Calculated properties

| formula | system | theory | remark | result |
|---|---|---|---|---|
| free pair of neutral calcium and chromium atoms | lowest-lying state found, central collision (b = 0), energy in the centre-of-mass frame | scalar-relativistic r²SCAN | not checked against measurements | r_min at 1000 eV 0.4889 Å; r_min at 3000 eV 0.3273 Å |
| free pair of neutral potassium and technetium atoms | lowest-lying state found, central collision (b = 0), energy in the centre-of-mass frame | scalar-relativistic r²SCAN | not checked against measurements | r_min at 1000 eV 0.567 Å; r_min at 3000 eV 0.3883 Å |
| free pair of neutral manganese and hafnium atoms | lowest-lying state found, central collision (b = 0), energy in the centre-of-mass frame | scalar-relativistic Hartree-Fock | not checked against measurements | r_min at 300 eV 0.837 Å; r_min at 1000 eV 0.629 Å; r_min at 3000 eV 0.4542 Å |
| an isolated pair of neutral Ar and As atoms | lowest electronic state found, head-on collision, by centre-of-mass energy | scalar-relativistic ωB97M-V | not checked against measurements | r_min at 1000 eV 0.523 Å; r_min at 3000 eV 0.3493 Å |